At the r²SCAN+rVV10 level, trigonal CoPt₂Te₄ (No. 164) shows a crystal density of 9.94 g cm⁻³, an energy relative to the most stable decomposition products of 31 meV per atom, an E_coh of 4.23 eV per atom and an electronic density of states at the Fermi level N(EF) of 0.50 per eV per atom.